DFT results

α-quartz silica, carbon-for-oxygen substitution neighboring an arsenic-for-silicon substitution, C1 geometry, q = 0 by PBEsol at r²SCAN's lattice -> carbon–oxygen bond distance in the defect center 1.349 Å